formula & symmetry & functional & rigidity modulus [GPa] & E [GPa] \\
\hline
RbK3Li12Si4O16 & I4/m & PBEsol & 39 & 99 \\
Li5Ni2CuN3 & Amm2 & r²SCAN & 49 & 121 \\
TaV & Cmmm & r²SCAN & 67 & 177 \\
Ag5Sb & Cmmm & r2SCAN+rVV10 & 26 & 73 \\